formula	space group	theory	remark	top optical phonon [cm⁻¹]
CsY2CAs	#99	PET-OMat-S (machine-learned potential)	without LO-TO splitting	353